crystal & symmetry & system & method & remark & highest-frequency Γ mode without LO–TO splitting [1/cm] \\
\hline
La2Cu3Si & Pmm2, orthorhombic & - & DFT (PBEsol) & without LO-TO splitting & 334 \\
TiAgF6 & P-1, triclinic & (001) biaxial strain, ε∥ = +1.5%, ε⊥ = 0 & MACE-MPA-0 (machine-learned potential) & without LO-TO splitting & 603 \\
GeSi6C7 & R3m, rhombohedral & - & PET-OMAD-S (machine-learned potential) & without LO-TO splitting & 891 \\
ordered Cd0.5Zn0.5SnO3 & R3, rhombohedral & using the CoZnSn2O6 cell parameters & r2SCAN meta-GGA & without LO-TO splitting & 687 \\
LaYO3 & R-3, rhombohedral & - & DFT (PBEsol) & without LO-TO splitting & 547 \\
C3BrN & P21/m, monoclinic & - & rVV10 & without LO-TO splitting & 2229 \\
PbSb2O6 & C2/m, monoclinic & using the PbV2O6 cell parameters & DFT (PBEsol) & without LO-TO splitting & 783 \\
HP-Bi2O3 & - & ε_biax = -0.8% in the (10-10) plane & r2SCAN meta-GGA & without LO-TO splitting & 566 \\
Sr2MgSb2 & Cmc21, orthorhombic & -1.6% [001] uniaxial strain & r2SCAN meta-GGA & without LO-TO splitting & 253 \\
Cd2Mg4S5Se & R3m, rhombohedral & - & r2SCAN meta-GGA & without LO-TO splitting & 397 \\
ScMo5 & C2/m, monoclinic & - & r2SCAN meta-GGA & without LO-TO splitting & 293 \\
Al5Y & P4/mmm & - & DFT (PBEsol) & without LO-TO splitting & 331 \\